Simulation summary

When ScPt2Sn (Fm-3m) is calculated with r2SCAN meta-GGA, the net magnetic moment μ is 0.00 μB/atom.